Simulation summary

## ordered In₀.₇₅Al₀.₂₅As₀.₂₅Sb₀.₇₅ (P3m1)
HSE06 hybrid DFT results
C44: 21.79 GPa
Poisson's ratio νH in the Hill approximation: 0.275
empirical-model Hv: 3.958 GPa
longitudinal sound velocity vl (polycrystalline): 4.000 km s⁻¹
polycrystalline transverse sound velocity: 2.229 km s⁻¹
ΘD (elastic): 232.9 K

## ordered Fe₃Al₀.₅Ga₀.₅Si₂ (I4/mmm), +3% [001] uniaxial strain
r2SCAN meta-GGA results
a-axis length: 3.866 Å
unit cell dimension c: 17.22 Å
mass density: 7.019 g cm⁻³
mean nearest-neighbour (NN) spacing: 2.371 Å
shortest Ga–X distance (X in the first shell): 2.496 Å
distance from gallium to the furthest atom in its first coordination sphere: 2.896 Å

## ordered Cs₁.₅Rb₀.₅PdTe₂ (C2)
r2SCAN meta-GGA results
mean bond length at the Cs site for 17-fold coordination: 4.256 Å
mean bond length at the Rb site for 17-fold coordination: 4.250 Å

## ordered Rb₀.₅K₀.₅SbS₂ (C2)
DFT (PBEsol) results
low-frequency dielectric constant: 15

## LaSn2Sb (P4/mmm)
DFT (PBEsol) results
mean density of states in a window of roughly ±0.2 eV centred on EF: 0.604 states/eV per atom
VRH shear modulus G: 26.56 GPa
Young's modulus (Voigt–Reuss–Hill average): 69.88 GPa
C11: 93.82 GPa
C12: 55.79 GPa
C13: 48.06 GPa

## ordered HgS₀.₂₅Se₀.₅Te₀.₂₅ (P4̄m2)
PET-MAD-S 1.6 (machine-learned potential) results
average volume per atom: 30 A^3/atom

## C₂H₃AgClN (P2₁/m), 4.5 GPa
optB88-vdW results
calculated min. direct gap: 2.887 eV

## Ti₅Ag (P6̄m2)
r2SCAN+SOC results
mean density of states in a window of roughly ±0.2 eV centred on EF: 0.992 states/eV per atom

## GeSb₂Se₄ (R3̄m), 1.5 GPa
DFT-LDA results
lowest optical-branch frequency at the BZ center (negative for an imaginary mode): 47.71 1/cm

## ordered Sn₀.₅Si₁.₅GeN₄ (Pm)
DFT (PBEsol) results
VRH shear modulus G: 76.90 GPa
Young's modulus (Voigt–Reuss–Hill average): 197.8 GPa
highest Gamma-point phonon wavenumber of the calculated cell: 989.2 1/cm
enthalpy of mixing ΔH_mix from the Pm end members SnSi₅N₈ and SnGe₅N₈: 14.61 meV/atom
Poisson's ratio νH in the Hill approximation: 0.286
empirical-model Hv: 11.61 GPa

## Hf2TiS3 (P-62c)
HSE06 hybrid DFT results
polycrystalline transverse sound velocity: 3.517 km s⁻¹
ΘD (elastic): 457.3 K

## BaSe₃ (P4/mbm)
r2SCAN meta-GGA results
heat of formation: -1.1 eV atom⁻¹

## Mo3PtGeSi3 (P4mm)
PET-MAD-S 1.6 (machine-learned potential) results
lowest optical-branch frequency at the BZ center (negative for an imaginary mode): 46.74 1/cm

## L10 MnPt, -1.6% [001] uniaxial strain
r2SCAN meta-GGA results
mass density: 14.08 g cm⁻³
mean nearest-neighbour (NN) spacing: 2.708 Å
shortest Pt–X distance (X in the first shell): 2.708 Å
distance from platinum to the furthest atom in its first coordination sphere: 2.861 Å
mean transverse normal strain: 0.706 %

## PbZrO3 (Imma)
DFT (PBEsol) results
lowest optical-branch frequency at the BZ center (negative for an imaginary mode): -57.18 1/cm

## RbK3Na4S4 (I4mm), +5.4% shear strain between [100] and [001]
DFT (PBEsol) results
low-frequency dielectric constant: 9